## LaRhAs in I4₁md, No. 109, -2.25% (001) biaxial strain
PBEsol+DMFT results
long-time d-shell moment in the paramagnet (maximum over sites): 0.071 Bohr magnetons
max. d-shell μ_inst: 1.176 Bohr magnetons
quasiparticle mass enhancement: 1.072